Computed values

* cubic silicon carbide (F-43m), interstitial Li at the core of the pure-edge Lomer dislocation with C core atoms, Burgers vector 1/2⟨110⟩, line along ⟨110⟩, glide plane (001), core structure: 5/7 ring, one defect per 12.3 Å of line: r²SCAN (remark: this method missed its lab check in Si; the crystal between the cell's cores is strongly sheared) defect–dislocation binding energy at EF = EV + 0.34 eV, positive for attraction 1.50 eV, defect–dislocation binding energy at EF = EV + 1.66 eV, positive for attraction 1.50 eV
* cubic indium phosphide (F-43m), Bi substituting for P at the In core of a 90° Shockley partial, Burgers vector 1/6⟨112⟩, line along ⟨110⟩, glide plane (111), core structure: glide set, with the double-period reconstruction, one defect per 16.7 Å of line: r²SCAN (remark: this method missed its lab check in Si; the core shifts or is rebuilt, so it depends on the defects' spacing; includes the potential of a charged line, which depends on the cell) defect–dislocation binding energy at EF = EV + 0.54 eV, positive for attraction 1.10 eV, defect–dislocation binding energy at EF = EV + 1.03 eV, positive for attraction 0.70 eV
* cubic silicon (Fd-3m), interstitial Ta at the perfect 60° dislocation, Burgers vector 1/2⟨110⟩, line along ⟨110⟩, glide plane (111), core structure: glide set, with a 5/7 ring and its core atoms paired along the line, one defect per 15.4 Å of line: r²SCAN (remark: this method missed its lab check) Eb to the dislocation (q = +1, Eb > 0 attractive) 0.91 eV, Eb to the dislocation (q = 0, Eb > 0 attractive) 0.70 eV
* cubic gallium arsenide (F-43m), Ni interstitial at the Ga-core 90° Shockley partial dislocation, Burgers vector 1/6⟨112⟩, line along ⟨110⟩, glide plane (111), core structure: glide set, with the double-period reconstruction, one defect per 16.0 Å of line: HSE06 on r²SCAN geometries (remark: the same calculation in r2SCAN missed its lab check in Si) Eb to the dislocation (q = 0, Eb > 0 attractive) 0.56 eV
* cubic germanium (Fd-3m), N substituting for Ge at the Lomer dislocation, Burgers vector 1/2⟨110⟩, line along ⟨110⟩, glide plane (001), core structure: 5/7 ring, one defect per 16.1 Å of line: r²SCAN (remark: this method missed its lab check in Si; the clean dislocation would itself be charged; the crystal between the cell's cores is strongly sheared) Eb to the dislocation (q = +1, Eb > 0 attractive) 2.02 eV